* TiCo4BeGa2 in P4/mmm: DFT (r2SCAN) calculated density 7.95 g/cm^3, energy relative to the most stable decomposition products 29 meV atom⁻¹, cohesive energy (E_coh) 4.45 eV per atom, electronic density of states at the Fermi level N(EF) 0.19 per eV per atom
* α-PbO2-type tin dioxide: DFT (r2SCAN) calculated density 7.03 g/cm^3, cohesive energy (E_coh) 4.83 eV per atom [expt.: SnO2 (P42/mnm): cohesive energy = 330 kcal/mol (atomization energy per formula unit); SnO2 (tetragonal, P42/mnm): density = 6950 kg/m³ (293 K)]
* Fe7Sn in Im-3m: DFT (r2SCAN) incompressibility 159 GPa
* triclinic MgGa(CN2)2F in P-1: r²SCANh calculated Eg^dir 4.22 eV, calculated fundamental gap including spin–orbit effects 4.01 eV, calculated density 3.07 g/cm^3, energy relative to the most stable decomposition products 169 meV atom⁻¹
* ZnTe in Cmcm: r²SCAN+rVV10 spin polarization P of the electric current (P < 0 for minority spin) 0.00 %, rms group velocity of electrons at the Fermi energy 7.23 10⁵ m/s, minimum directional plasma frequency 2.65 eV, resistivity–mean free path product 25.0 10⁻¹⁶ Ω m², ρλ along the best axis 18.9 10⁻¹⁶ Ω m², resistivity × electron MFP, worst axis 55.5 10⁻¹⁶ Ω m²
* tetragonal ordered Sn0.75Ge0.25 in I-42d, temperature: 300: DFT (r2SCAN) proportion of heat-carrying phonon scattering due to four-phonon interactions in an r2SCAN BTE calculation at 300 K 13.0 %, phonon MFP at 50% of cumulative κL at 300 K from the Boltzmann transport equation with r2SCAN 484.9 nm
* RbKZrTe3 in C2/m: r²SCAN+rVV10 with independent particles and HSE06's gap polarization anisotropy of the absorption onset 0.06 eV, ε∞ (IPA) 7.23, theoretical maximum solar cell efficiency for a film 500 nm thick 19.7 %, α(589 nm) 14.51 per μm
* Ir2Si in Fm-3m, (311) surface: DFT (r2SCAN) surface energy σ 2.40 J m⁻²
* Y2Ge2O7 in P43212: hybrid DFT (HSE06) calculated electronic band gap 5.87 eV
* orthorhombic ZrNb5InSb in Pmm2: r²SCAN+rVV10 incompressibility 159 GPa
* tetragonal silver iodide in P4/nmm: r²SCAN+rVV10 elastic shear modulus 6 GPa, tensile modulus 17 GPa [expt.: AgI (β, P63mc): shear modulus = 4.4 GPa, Young's modulus = 12 GPa]
* orthorhombic BaNb3O8 in Amm2: DFT (r2SCAN) (remark: the magnetic order is undecided) total magnetic moment per atom 0.05 Bohr magnetons per atom
* tetragonal ZnIn2SnP4 in P-42m: G₀W₀@r²SCAN (with r²SCAN's spin-orbit coupling added) calculated direct bandgap Eg,dir (G0W0 with SOC) 1.39 eV, smallest vertical gap minus band gap by single-shot GW including spin-orbit effects 0.04 eV
* orthorhombic Lu3Se2S2 in Cmmm, start: r²SCAN: G₀W₀@r²SCAN G0W0 quasiparticle lifetime of electrons 2 eV above the Fermi level 4.8 fs, G0W0 electron inelastic mean free path at 2 eV 2.7 nm, G0W0 electron inelastic mean free path at 5 eV 0.8 nm
* rhombohedral Y2ZnGaSiAsO2 in R3m: r²SCAN+rVV10 ΔEf -1.89 eV per atom
* rhombohedral Ag2NiTeO6 in R3: r²SCAN+U lowest energy among non-FM spin configurations, referenced to FM 7 meV per magnetic atom